Compound & Case & Method & Remark & ΔE$_{rxn}$ (species adsorbed separately) [eV] \\
\hline
reaction Mo((CH3)3CNH)((CH3)3CN)(NH)* → Mo((CH3)3CN)(NH)* + (CH3)3CNH* on Mo/N-terminated β-Mo2N(001) & - & RPBE//rev-vdW-DF2 & this method puts whole depositions too far uphill; the program warned about an electronic state & 0.16 \\
reaction Al(Me-amd)(C2H5)* → Al(C2H5)* + Me-amd* on Al-terminated θ-CuAl2(001) & Me-amd: N,N'-dimethylacetamidinate & rev-vdW-DF2 & this method puts whole depositions too far uphill & 0.24 \\